DFT results

PBEsol gives Sc2Pt3Si2 (space group Pbam) a D(E) averaged from about 0.4 eV below to about 0.4 eV above E_F of 0.216 states/eV per atom.
LDA predicts that ScIrAs (space group P31m) has a D(E) averaged from about 0.4 eV below to about 0.4 eV above E_F of 0.502 states/eV per atom.
PBE gives a La dopant on an Y site (LaY) in CsCl-type YCu (with 12.5% lanthanum) a D(E) averaged from about 0.4 eV below to about 0.4 eV above E_F of 0.749 states/eV per atom.
PBEsol gives ThNiIn (space group P31m, trigonal) a D(E) averaged from about 0.4 eV below to about 0.4 eV above E_F of 0.632 states/eV per atom.
SCAN gives CSi5 (space group P3m1) a D(E) averaged from about 0.4 eV below to about 0.4 eV above E_F of 0.102 states/eV per atom.
r2SCAN predicts that TaNbCo6 (space group P-6m2, hexagonal) has a D(E) averaged from about 0.4 eV below to about 0.4 eV above E_F of 0.870 states/eV per atom.
vdW-DF-cx gives a neutral Rh vacancy in Y2RhZn (space group P4/mmm) (32-atom cell) a D(E) averaged from about 0.4 eV below to about 0.4 eV above E_F of 0.716 states/eV per atom.
optB88-vdW predicts that neutral antisite Se on the Mo sublattice (SeMo) in TaMoS2Se2 (space group P3m1, trigonal) (24-atom host supercell) has a D(E) averaged from about 0.4 eV below to about 0.4 eV above E_F of 0.499 states/eV per atom.
r2SCAN predicts that Ba2SrNb3O9 (space group P-3m1, trigonal) has a D(E) averaged from about 0.4 eV below to about 0.4 eV above E_F of 0.241 states/eV per atom.
PBEsol gives BaSrCa8 (space group P4/m, tetragonal) (remark: doubtful: the average over energy may be far from the value at the Fermi level itself, and can even change the other way) a D(E) averaged from about 0.4 eV below to about 0.4 eV above E_F of 1.271 states/eV per atom.
r2SCAN predicts that TiV3Co4Si4 (space group Pm) has a D(E) averaged from about 0.4 eV below to about 0.4 eV above E_F of 0.654 states/eV per atom.
revTPSS predicts that ZrTi3NbN5 (space group I4mm, tetragonal) has a D(E) averaged from about 0.4 eV below to about 0.4 eV above E_F of 0.405 states/eV per atom.